{"compound": "V_O+H+F near the interface of amorphous HfO2 on amorphous InGaZn4O7", "system": "d_int = 0.6 Å (in a-InGaZn4O7, from interface #1)", "method": "hybrid DFT (HSE06)", "remark": "one site in one model; this method missed its lab check", "Fermi-contact term A_iso for H-1, atom of highest spin density, q = +1 [MHz]": 803.3}
{"compound": "near-interface H interstitial at Al2O3 on GaN(0001)", "system": "a-Al2O3 on Ga-face GaN(0001), interface 1, 0.6 Å into the a-Al2O3, 1 O neighbours for q = +1, 1 Al for q = -1", "method": "hybrid DFT (HSE06)", "remark": "one site in one model; this method missed its lab check", "Fermi-contact term A_iso for H-1, atom of highest spin density, q = 0 [MHz]": 1098.1}